First-principles data

ordered FeSe$_{0.5}$Te$_{0.5}$(100) surface (space group Pmmn), 5.8 Å thick film; DFT (LDA); work function: 4.91 eV
HfW$_{2}$CrN$_{2}$(110) surface (space group P4mm), 4.3 Å thick film; DFT (PBEsol) (remark: doubtful); work function: 3.58 eV
WMo$_{2}$N$_{3}$(11$\bar{2}$0) surface (space group P$\bar{6}$m2), 7.1 Å thick film; DFT (PBE); work function: 4.37 eV
TiSn$_{2}$Se$_{6}$ (space group C2/m), free-standing 2D crystal, 2L; DFT (r2SCAN); work function: 5.83 eV
NbSSe, free-standing 2D crystal; DFT (PBE) (remark: doubtful); work function: 5.69 eV
BaPtSi$_{3}$(100) surface (space group I4mm), 4.4 Å thick film; AM05; work function: 3.19 eV
CdI2-type iron(II) iodide, free-standing 2D crystal, 3L; rev-vdW-DF2 (remark: not the ground state); work function: 5.15 eV
YAg$_{2}$(100) surface (space group I4/mmm), 3.6 Å thick film; PW91; work function: 3.41 eV
MoCo$_{2}$B$_{4}$(001) surface (space group Immm), 18.5 Å thick film; PW91; work function: 4.80 eV
MoGeO$_{4}$(010) surface (space group Cmmm), 10.1 Å thick film; AM05 (remark: not the ground state; doubtful); work function: 5.04 eV
YScIn$_{2}$N$_{4}$(010) surface (space group Cm), 5.0 Å thick film; DFT (r2SCAN); work function: 4.11 eV
TaSi$_{2}$ (tantalum disilicide), thin film exposing the (0001) face, with a thickness of about 9 Å; DFT (PBE); work function: 4.35 eV
Heusler TiFe$_{2}$Sn(110) surface, 6.3 Å thick film; DFT (PBEsol) (remark: doubtful); work function: 4.48 eV
Mg$_{3}$Cu$_{5}$(010) surface (space group Amm2), 6.0 Å thick film; DFT (PBE); work function: 3.98 eV
NbReSi(10$\bar{1}$0) surface (space group P$\bar{6}$2m), 17.7 Å thick film; DFT (r2SCAN); work function: 4.49 eV
HfW(110) surface (space group Pm$\bar{3}$m), 7.0 Å thick film; DFT (PBE); work function: 4.58 eV
MgZrSb$_{2}$(11$\bar{2}$0) surface (space group R$\bar{3}$m), 6.0 Å thick film; DFT (PBE); work function: 4.19 eV
AgCuAl$_{2}$, thin film exposing the (110) face, thickness ≈ 8 Å, Au substituted for the outermost Ag; DFT (PBEsol); work function: 4.61 eV
ordered TaAs$_{0.5}$P$_{0.5}$, thin film exposing the (010) face, ~8 Å slab cut parallel to {100} of the tetragonal parent structure, with Ge occupying the outermost As sites; r2SCAN+SOC; work function: 4.73 eV
C54-titanium disilicide(100) surface, 6.0 Å thick film; DFT (PBE); work function: 3.99 eV; vs experiment: TiSi2 (Fddd): work function 3.95 eV
TiSi (titanium monosilicide) (space group Cmmm), (100) face, 9.0 Å thick film; rVV10; work function: 4.05 eV
Ta2Nb2SSe7 (space group Cm), sheet, 1 layer; DFT (PBEsol) (remark: doubtful); work function: 4.85 eV
Sr$_{4}$As$_{2}$O, thin film exposing the (100) face, ~7 Å thick, indexed on the ordered crystal's axes, outermost Sr replaced by Pb; DFT (r2SCAN); work function: 3.34 eV
GaAl$_{5}$As$_{6}$(100) surface (space group C2/m), 20.0 Å thick film; DFT (LDA); work function: 4.84 eV